ordered Ba0.5Sr0.5Cl2 (R-3m, #166), O(Cl) center (10-fold site), 1 in 16
functional: HSE06
calculated ε(lowest unoccupied) − ε(highest occupied): 3.743 eV
net spin magnetisation per cell: 1 μ_B
largest atomic spin magnetic moment: 0.914 μ_B

(010)-oriented Al2Ga3N2P3 surface (Cm, #8), 7.1 Å film
functional: HSE06
calculated direct band gap: 2.537 eV

(11-20)-oriented Ba2IrNiZn6 surface (R-3m, #166), 13.2 Å film
functional: r2SCAN+rVV10
workfunction: 3.33 eV

RbK4F5 (C2/m), (110) surface, 10.8 Å film
functional: HSE06
average nearest-neighbor distance ⟨dNN⟩: 2.546 Å
film thickness measured between the outermost atomic centers: 9.852 Å
minimum atomic pair distance r_min: 2.373 Å